Calculated properties

Q: What does r²SCAN give for thorium nitride fluoride (ThNF) (R-3m)?
A: The specific heat at constant volume at 298 K is 0.236 J/(g K).

Task: estimate the r²SCAN result for BiCoZr (F-43m).
Answer: specific heat at constant volume at 298 K 0.197 J/(g K)

Task: estimate the r2SCAN+rVV10 result for Ba2NBr (R-3m).
Answer: specific heat at constant volume at 298 K 0.260 J/(g K)

Task: estimate the r²SCAN result for high-pressure uranium(VI) oxide.
Answer: specific heat at constant volume at 298 K 0.276 J/(g K)

Q: What does r2SCAN+rVV10 give for osmium tetrachloride (OsCl4) (Cmmm)?
A: The specific heat at constant volume at 298 K is 0.341 J/(g K).

Task: estimate the r2SCAN+U result for pseudobrookite-type iron dititanate.
Answer: specific heat at constant volume at 298 K 0.649 J/(g K)

Task: estimate the r²SCAN result for lithium aluminum selenide (LiAlSe2) (Pna21).
Answer: specific heat at constant volume at 298 K 0.461 J/(g K)

Task: estimate the r²SCAN result for Al5CuSe8 (F-43m).
Answer: specific heat at constant volume at 298 K 0.386 J/(g K)

Task: estimate the r2SCAN+rVV10 result for Br5La2 (P21/m).
Answer: specific heat at constant volume at 298 K 0.251 J/(g K)

Task: estimate the r2SCAN+rVV10 result for In2Se2Te (I41md).
Answer: specific heat at constant volume at 298 K 0.233 J/(g K)

Task: estimate the r²SCAN result for FeSe5Th2 (C2/c).
Answer: specific heat at constant volume at 298 K 0.211 J/(g K)

Task: estimate the r²SCAN result for CaY2ZrO6 (R3).
Answer: specific heat at constant volume at 298 K 0.493 J/(g K)

Q: What does r²SCAN give for calcium diselenite (CaSe2O5) (Pbcn)?
A: The specific heat at constant volume at 298 K is 0.553 J/(g K).

Q: What does r²SCAN give for Li6Si2O7 (P-421m)?
A: The specific heat at constant volume at 298 K is 1.19 J/(g K).

Q: What does r2SCAN+U give for NiZrF6 (R-3)?
A: The specific heat at constant volume at 298 K is 0.634 J/(g K).

Task: estimate the r2SCAN+U result for BaMnAlF7 (C2/c).
Answer: specific heat at constant volume at 298 K 0.589 J/(g K)

Q: What does r²SCAN give for Al3Ca3O14SbSi2 (P321)?
A: The specific heat at constant volume at 298 K is 0.648 J/(g K).

Task: estimate the r²SCAN result for AgAsO6Se (P312).
Answer: specific heat at constant volume at 298 K 0.445 J/(g K)

Task: estimate the r2SCAN+rVV10 result for Cs2MnSe4Ti (Fddd).
Answer: specific heat at constant volume at 298 K 0.277 J/(g K)

Task: estimate the r²SCAN result for Ca3Ga2N4 (C2/m).
Answer: specific heat at constant volume at 298 K 0.571 J/(g K)

Task: estimate the r²SCAN result for TbVO4 (I41/amd).
Answer: specific heat at constant volume at 298 K 0.405 J/(g K)

Q: What does r²SCAN give for berlinite (AlPO4) (P3121)?
A: The specific heat at constant volume at 298 K is 0.737 J/(g K).

Task: estimate the r2SCAN+U result for Cr2O8Sr3Y (P1).
Answer: specific heat at constant volume at 298 K 0.482 J/(g K)

Task: estimate the r2SCAN+rVV10 result for BaLa2Se4 (I-42d).
Answer: specific heat at constant volume at 298 K 0.232 J/(g K)